Calculated properties

r2SCAN run on calcium thioaluminate in P-3m1, trigonal finished: density = 2.32 g/cm³, energy above competing phases = 114 meV/atom, cohesive energy = 4.54 eV/atom
r²SCAN+rVV10 run on MgAs2 in I4_122, tetragonal finished: density = 4.04 g/cm³, energy above competing phases = 48 meV/atom, cohesive energy = 3.06 eV/atom